Calculated properties

## GeO2Sn (space group P2_1)
rMS-RPBEl results
ΔH_mix relative to SnO (P213) and GeO (P213): -10.95 meV atom⁻¹